Calculated properties

the Σ43 (761)[-111] symmetric tilt grain boundary in bcc Ta was studied in r2SCAN meta-GGA (remark: may depend on the cell's size), where its shortest Ta-Ta contact equals 2.61 Å.